1. chalcopyrite ZnSiP2 in I-42d, +2% biaxial strain in the (100) plane, other dimensions held: PET-OMAD-S (machine-learned potential) strain energy 9.198 meV atom⁻¹, mean biaxial stress (tension positive) 3.759 GPa
2. NiAu5Pd2 in C222: PBEsol atomic volume 15.6 A^3/atom
3. AuBiO2 in C2/m, #12: PBEsol frequency of the lowest Γ-point optical mode (negative values denote imaginary frequencies) 48.87 cm^-1, average ε_∞ 7.213, n_∞ (orientational average) 2.686
4. spinel MgTi2O4, +3% biaxial strain in the (110) plane: r2SCAN+rVV10 electronic density of states near the Fermi level (within about 0.4 eV) 0.624 states/eV per atom
5. full-Heusler CrCo2Al, +2% biaxial strain in the (001) plane: LDA magnetic moment 0.75 μB per atom; vs measured: unstrained CrCo2Al (Fm-3m): saturation moment per atom 0.325 μB (approximate value, sample possibly site-disordered)
6. GdAlO3 in R-3c, #167: LDA (VWN) magnetic moment 1.40 μB per atom
7. HgCd4SeTe4 in R3m, #160, -0.75% biaxial strain in the (0001) plane: HSE06 theoretical minimum direct energy gap 0.765 eV
8. Hg2Cd3S4Se in R3m, +2% biaxial strain in the (0001) plane: HISS theoretical minimum direct energy gap 1.159 eV, strain energy 6.610 meV atom⁻¹, mean biaxial stress (tension positive) 2.026 GPa
9. SnGe3O6 in R3, #146, at 1 GPa: HSE06 theoretical minimum direct energy gap 4.335 eV
10. Cs2YbCl4 in I4/mmm, at 4.5 GPa: HSE06 (remark: doubtful) atomic volume 31.4 A^3/atom
11. Ba4PdP in P2/m, #10: HSE06 theoretical bandgap energy 0.00 eV
12. KB3S5 in P1: r2SCAN+D3(BJ) (remark: without LO-TO splitting) highest optical phonon frequency at Γ 972 cm^-1